Crystal  Case  Method  Transition-state Bader charge of the reacting Ti atom [e]  Transition-state Bader charge of the reacting N atom [e]  Transition-state Bader charge of the reacting C atom [e]  Transition-state Bader charge of the reacting H atom [e]
pristine (100) surface of TiN  reaction Cu(dmap)2 → C10H23CuN2O2* + H* (by C-H scission, with the H going to the surface's N; Cu(dmap)2 = bis(1-dimethylamino-2-propoxo)copper), 1.78 nm² surface unit cell  r2SCAN+rVV10  1.87  -1.72  -0.37  0.35